[DFT (r2SCAN)] Y3Ag2Si4 [C2/m], neutral Ag vacancy, 27-atom cell: mean outward shift of the defect site's first shell of neighbours = -0.119 Å, largest shift of a host atom = 0.134 Å
[DFT (r2SCAN)] Ca₅InSi₂ [Fmmm, No. 69], neutral calcium-on-indium antisite defect (Ca_In), cell size N_atoms = 32: mean outward shift of the defect site's first shell of neighbours = 0.206 Å, largest shift of a host atom = 0.231 Å
[DFT (r2SCAN)] Y₂Pd₆B [P4/mmm, No. 123], neutral palladium-site vacancy (V_Pd) (12-fold site), cell size N_atoms = 36: mean outward shift of the defect site's first shell of neighbours = -0.018 Å, largest shift of a host atom = 0.196 Å
[DFT (r2SCAN)] Mg14AlSn [P312], neutral Mg vacancy (next to 1 Al, 10 Mg and 1 Sn), 48-atom cell: mean outward shift of the defect site's first shell of neighbours = -0.035 Å, largest shift of a host atom = 0.116 Å
[DFT (r2SCAN)] Y2RhCoC [P4/mmm], neutral Rh-on-Co antisite, 30-atom cell: mean outward shift of the defect site's first shell of neighbours = 0.128 Å, largest shift of a host atom = 0.128 Å
[DFT (r2SCAN)] TaSe4 [C2/c], neutral Se-on-Ta antisite, 30-atom cell: mean outward shift of the defect site's first shell of neighbours = 0.214 Å, largest shift of a host atom = 0.527 Å
[DFT (r2SCAN)] Zn₆S₃SeTe₂ [Cm, No. 8], neutral zinc-site vacancy (V_Zn) (site 3 of 6), cell size N_atoms = 24: mean outward shift of the defect site's first shell of neighbours = -0.056 Å, largest shift of a host atom = 0.311 Å
[DFT (PBEsol)] FeCo₁₄Ge [P4/mmm, No. 123], neutral cobalt-site vacancy (V_Co) (site 2 of 5), cell size N_atoms = 32: mean outward shift of the defect site's first shell of neighbours = -0.031 Å, largest shift of a host atom = 0.034 Å